Simulation summary

At the DFT (r2SCAN) level, an indium substitutional on lanthanum in rhombohedral perovskite LaAlO3 (remark: this charge state isn't settled) shows a Bader charge on In for defect charge state q = +2 of 1.97 e.